* tetragonal Pt$_4$Sn (I4/m), (101) face, slab thickness = 10.2 Å: DFT (r2SCAN) work function 4.96 eV
* double perovskite CaHe$_2$ZrF$_6$, (110) face, slab thickness = 9.0 Å: r2SCAN+D3(BJ)-ATM theoretical smallest direct gap 5.631 eV
* cubic MgNi$_2$Al (Fm$\bar{3}$m), (110) face, slab thickness = 4.1 Å: PBEsol+DMFT largest lasting moment of a d shell in the paramagnet 0.050 μB, largest instantaneous moment of a d shell 0.918 μB, mass enhancement of the quasiparticles 1.242
* tetragonal Ta$_2$WSi$_2$ (P4/mbm), (101) face, slab thickness = 12.4 Å: r2SCAN+SOC density of states within about 0.2 eV of the Fermi level 0.524 states/eV per atom
* Cd5S2Se2Te (Cm), (010) surface, 8.6 Å film: hybrid DFT (HSE06) ionization energy 6.28 eV
* Sc4SnC2Se (P-6m2), neutral C vacancy, 32-atom cell, from the pure elements: PET-MAD-S 1.6 (machine-learned potential) defect formation energy 2.09 eV
* Ca3Pt2Au (Cmmm), (010) surface, 14.7 Å film: MACE-MPA-0 (machine-learned potential) surface energy 0.74 J/m2
* orthorhombic La$_3$B$_2$N$_4$ (Immm): r2SCAN+SOC density of states within about 0.2 eV of the Fermi level 0.116 states/eV per atom
* Cd2HgS2Se (Imm2), P substituting for Se, 1 in 5: hybrid DFT (HSE06) theoretical widest gap near the Fermi level 0.721 eV, theoretical gap between filled and empty levels 0.285 eV, net spin moment of the cell 0.999 μB, largest spin moment on one atom 0.187 μB
* monoclinic Cu$_2$GeTe$_3$ (copper germanium telluride) (Cm), Pt-on-Cu substitution (Pt$_{\mathrm{Cu}}$), 1 of 10 replaced: DFT (r2SCAN) substitution energy 0.37 eV
* tetragonal NaZnHgGaO$_4$ (I$\bar{4}$): DFT-LDA volume 13.2 Å³/atom
* BaSnO3 (Pnma): DFT-LDA (remark: doubtful: it includes the strain energy of another functional's geometry) energy of formation -2.48 eV/atom
* Sc5In4Ga (P4/mmm), (101) surface, 9.4 Å film: hybrid DFT (HSE06) work function 3.58 eV
* Cs3KSc4Te8 (Imm2): DFT (r2SCAN) density 4.789 g/cm³, mean distance to the nearest neighbour 3.153 Å, lattice constant a 4.347 Å, lattice constant b 34.75 Å, lattice constant c 7.523 Å, mean distance from Cs to its 6 nearest neighbours 3.746 Å
* Zr2MoGe2 (P4/mbm), (100) surface, 6.8 Å film: r2SCAN+SOC density of states within about 0.2 eV of the Fermi level 0.949 states/eV per atom
* ilmenite-type magnesium titanate, Hf-on-Ti substitution (Hf$_{\mathrm{Ti}}$), dopant: Hf, 25%: hybrid DFT (HSE06) theoretical widest gap near the Fermi level 5.331 eV, theoretical gap between filled and empty levels 5.331 eV; vs experiment: undoped MgTiO3 (geikielite, R-3): band gap 3.7 eV